First-principles data

CsCl-type RuSi (Pm-3m)
functional: TASK
D(E) averaged from about 0.2 eV below to about 0.2 eV above EF: 0.081 states/eV per atom

YAuSi (P63mc)
functional: DFT (LDA)
remark: doubtful: it relaxed to a cell whose proportions differ from the given one's by over 8%
D(E) averaged from about 0.2 eV below to about 0.2 eV above EF: 0.532 states/eV per atom

ScRuRh2B (P4/mmm)
functional: LDA+SOC
D(E) averaged from about 0.2 eV below to about 0.2 eV above EF: 0.548 states/eV per atom

ordered MoGe0.5Si1.5 (Amm2)
functional: MS-PBEl
D(E) averaged from about 0.2 eV below to about 0.2 eV above EF: 0.083 states/eV per atom

Ti3SeS (Cmcm)
functional: DFT-PBEsol
remark: doubtful
D(E) averaged from about 0.2 eV below to about 0.2 eV above EF: 0.462 states/eV per atom

YZn3Ru2 (Cmmm), on the lattice of YZn3Co2
functional: EV93
D(E) averaged from about 0.2 eV below to about 0.2 eV above EF: 0.493 states/eV per atom

Cu3AsS4 (P-43m), (111) biaxial strain, ε∥ = +3%, ε⊥ = 0
functional: DFT-PBEsol
D(E) averaged from about 0.2 eV below to about 0.2 eV above EF: 0.415 states/eV per atom
E_strained − E_unstrained: 18.02 meV/atom
direction-averaged in-plane stress σip (positive for tension): 5.031 GPa

Pd3Se2 (R32)
functional: DFT-r2SCAN
D(E) averaged from about 0.2 eV below to about 0.2 eV above EF: 0.370 states/eV per atom
polarization-averaged intraband plasma energy: 3.405 eV
in-plane Drude plasma frequency: 3.358 eV
free-carrier plasma energy in the c direction: 3.499 eV
orientation-averaged ρλ product: 21.78 10⁻¹⁶ Ω m²
ab-plane ρ × λ: 21.74 10⁻¹⁶ Ω m²